First-principles data

Cd5S2SeTe2 [I-4m2] was studied in Stillinger-Weber (force field) (remark: without LO-TO splitting), where its highest zone-center phonon frequency equals 363 cm⁻¹.

In2AlP3 [Cmc2_1] was studied in DFT-PBEsol (remark: without LO-TO splitting), where its highest zone-center phonon frequency equals 424 cm⁻¹.

CaMg2H6 [P4/mmm] was studied in PET-OMAD-S (machine-learned potential) (remark: without LO-TO splitting), where its highest zone-center phonon frequency equals 1742 cm⁻¹.

SnBi3 [Pmm2] was studied in DFT (LDA) (remark: without LO-TO splitting), where its highest zone-center phonon frequency equals 92 cm⁻¹.